Cs2KFeF6 in Fm-3m by r2SCAN, quasi-harmonic to first order => r2SCAN-calculated average linear thermal expansivity at T = 300 K 26.4 10⁻⁶/K, thermodynamic Gruneisen parameter γ$_{th}$ at T = 300 K from the r2SCAN meta-GGA 1.51, thermal pressure coefficient αK_T at 300 K calculated with r²SCAN 3.03 MPa/K
β-manganese monosulfide in F-43m, no. 216 by r2SCAN, quasi-harmonic to first order => r2SCAN-calculated average linear thermal expansivity at T = 300 K 2.5 10⁻⁶/K, linear thermal expansivity α averaged from 300 K to 1000 K using the r2SCAN meta-GGA 3.4 10⁻⁶/K, thermodynamic Gruneisen parameter γ$_{th}$ at T = 300 K from the r2SCAN meta-GGA 0.25, thermal pressure coefficient αK_T at 300 K calculated with r²SCAN 0.45 MPa/K